Simulation summary

non-crystalline InGaZnO$_4$, O atom (of a hydroxyl; neighbours Ga at 1.92 Å (which has 4 O), In at 2.21 Å (6 O), Zn at 2.29 Å (5 O); H at 0.982 Å; 0.98 Å from the defect) at interstitial H (charge +1; as a hydroxyl; nearest metals Zn at 2.2 Å, Ga at 2.3 Å, In at 2.4 Å, In at 2.6 Å and Zn at 2.7 Å)
functional: LAK with a full core hole on r2SCAN geometries
remark: such values missed their lab check; a learned potential made the glass
O K-edge XANES onset shift (same atom, with defect minus without): 2.26 eV
O K-edge XANES centroid shift (same atom, with defect minus without): 0.92 eV